Computed values

Sc<sub>4</sub>SbTe<sub>3</sub> in I4/mmm
functional: r2SCAN
heat of formation: -1.25 eV atom⁻¹

PbSnTe<sub>2</sub> in P4/mmm, Cd<sub>i</sub>
functional: r²SCAN+rVV10, against HSE06's band edges
position of the defect's donor level below E<sub>CBM</sub>: 0.00 eV

Ba<sub>5</sub>Sb<sub>2</sub>O<sub>2</sub> in Pnma, (011) surface plane
functional: r2SCAN
surface formation energy: 0.52 J/m²

CuHg<sub>2</sub>Te<sub>3</sub> in Imm2, (100) surface plane, slab: large
functional: r2SCAN
meta-GGA (r2SCAN) adsorption energy for *H: -0.07 eV
meta-GGA (r2SCAN) adsorption energy for *S: 0.05 eV
E<sub>ads</sub>(H) − E<sub>ads</sub>(S) (r2SCAN): -0.12 eV

Tc<sub>2</sub>FeGe<sub>3</sub> in Cmmm
functional: r2SCAN
volume per atom: 16.5 A^3/atom

Zr<sub>2</sub>Fe<sub>3</sub>Si in Cmcm
functional: r2SCAN
highest magnetic moment on any atom: 2.47 Bohr magnetons
saturation magnetisation μ_0M_s: 0.00 T
magnitude of the spin polarization at the Fermi level: 0.00 %
ferromagnetic stabilization energy relative to the lowest competing magnetic order: -12 meV per magnetic atom

Ho<sub>2</sub>Os<sub>2</sub>Al in Immm
functional: r2SCAN
remark: 4f levels left out
calculated VBM–CBM gap: 0.00 eV

La<sub>2</sub>Zr<sub>2</sub>O<sub>7</sub> pyrochlore
functional: r2SCAN
ρ: 6.01 g/cm3
ΔE vs. competing phases: -57 meV/atom
energy of cohesion: 7.36 eV atom⁻¹
measured: density 6.0941 g/cm³ (pyrochlore, ceramic, theoretical density from XRD cell, X-ray lattice parameter)

Sc<sub>3</sub>Sb<sub>2</sub>Se in C2/m
functional: r2SCAN
volume per atom: 23.8 A^3/atom

Y<sub>4</sub>Ag<sub>3</sub>Ga in R-3m
functional: r2SCAN
ρ: 6.58 g/cm3
ΔE vs. competing phases: 17 meV/atom
energy of cohesion: 3.91 eV atom⁻¹
density of states at the Fermi energy: 0.69 per eV per atom

Zn<sub>3</sub>Te<sub>2</sub>Se in Cc, (010) surface plane
functional: RPBE
remark: relaxed again to a volume 9% larger than its try's
H adsorption energy (RPBE): 1.64 eV

α-Bi<sub>2</sub>Sn<sub>2</sub>O<sub>7</sub> in Cc
functional: r2SCAN
magnetic moment per atom: 0.00 μB per atom

Ga2Si2O7 in P-1
functional: HSE06
calculated minimum direct band gap: 6.00 eV
calculated E<sub>gap</sub> with SO coupling: 5.75 eV

Li2O in Fm-3m
functional: r2SCAN
magnetic moment per atom: 0.00 μB per atom

MgHg2CdS4 in I-42m
functional: r²SCAN+rVV10
bulk modulus: 62 GPa

chalcopyrite CuAlSe<sub>2</sub>
functional: DD-r²SCANH with spin-orbit coupling
calculated VBM–CBM gap: 2.49 eV
measured: band gap 2.7 eV

Hg<sub>2</sub>In<sub>2</sub>Te in R-3m
functional: optB86b-vdW
heat of formation: -0.13 eV atom⁻¹

BaScO<sub>3</sub> in Pm-3m, (221) surface plane
functional: r2SCAN
surface formation energy: 0.85 J/m²

Na<sub>3</sub>TlFe<sub>2</sub>O<sub>6</sub> in C2/m
functional: r²SCAN+U
volume per atom: 11.6 A^3/atom

C<sub>4</sub>H<sub>6</sub>O<sub>2</sub>N<sub>4</sub> in Cmcm
functional: r²SCAN+rVV10
shear modulus G: 9 GPa
modulus of elasticity in tension: 23 GPa

SrIn2O4 in Pnma
functional: derived from HSE06, and from the study of doping limits (r²SCAN, against HSE06's band edges)
energy difference between the n-type and p-type doping limits: 3.11 eV

alpha-Ce<sub>3</sub>Al
functional: r2SCAN
remark: the magnetic order is undecided
highest magnetic moment on any atom: 0.79 Bohr magnetons
saturation magnetisation μ_0M_s: 0.00 T
magnitude of the spin polarization at the Fermi level: 0.00 %
ferromagnetic stabilization energy relative to the lowest competing magnetic order: -1 meV per magnetic atom

Cd5SeS4 in Cmc21
functional: HSE06+D3
magnetic moment per atom: 0.00 μB per atom

Ba<sub>7</sub>ZnAs<sub>16</sub>S<sub>32</sub> in P1
functional: HSEsol
heat of formation: -0.73 eV atom⁻¹

Cd<sub>4</sub>ZnSe<sub>5</sub> in R3m
functional: r²SCAN+rVV10
calculated VBM–CBM gap: 1.05 eV

Hf<sub>3</sub>Fe<sub>2</sub>Si<sub>3</sub> in Cmcm, (021) surface plane, spin polarization neglected
functional: LDA
surface formation energy: 2.53 J/m²

Bi<sub>2</sub>WO<sub>6</sub> in Aea2
functional: HSE06
calculated minimum direct band gap: 3.09 eV

CuGaSnS4 in P4122
functional: r²SCAN+rVV10
volume per atom: 19.1 A^3/atom

PrAgSn in P6<sub>3</sub>mc, (10-13) surface plane
functional: r2SCAN
surface formation energy: 1.05 J/m²

HfRuB<sub>2</sub> in Pnma
functional: r2SCAN
ρ: 11.13 g/cm3
ΔE vs. competing phases: 45 meV/atom
energy of cohesion: 7.04 eV atom⁻¹
density of states at the Fermi energy: 0.18 per eV per atom

Nd<sub>2</sub>Fe<sub>12</sub>P<sub>7</sub> in P-6
functional: r2SCAN
ρ: 7.05 g/cm3
ΔE vs. competing phases: 69 meV/atom
density of states at the Fermi energy: 0.51 per eV per atom

Li<sub>3</sub>Bi<sub>5</sub>(PO<sub>4</sub>)<sub>6</sub> in P1
functional: HSE06
heat of formation: -2.06 eV atom⁻¹